Simulation summary

PBEsol gives Si: the Si(001) surface with 1 B and 4 Cl added, structure f95b41 an energy from the start of 0.46 eV.